Simulation summary

When Ba₃MoO₆ (C2/m) is calculated with HSE06, the average electron effective mass is 0.80 m₀. We ran OFR2 on AgSc₄AlSe₈ (P4̄2m) and found that its average electron effective mass is 3.53 m₀. When Pb₂CdSnSe₄ (P3m1) is calculated with PBEsol, the average electron effective mass is 0.38 m₀. We ran r2SCAN+rVV10 on V₂O₅ (I4/mmm) and found that its average electron effective mass is 0.94 m₀. We ran r2SCAN on SiGeO4 (P21/c) and found that its average electron effective mass is 0.38 m₀. When KPF₆ (R3̄) (+3.6% shear strain between [0001] and [11-20]) is calculated with HSE06, the average electron effective mass is 0.59 m₀. When delafossite CuGaO₂ (+2.25% shear strain between [1-100] and [0001]) is calculated with HSE06, the average electron effective mass is 0.46 m₀. When Ba2MgN6C6O6 (R-3) is calculated with PBEsol, the average electron effective mass is 1.56 m₀.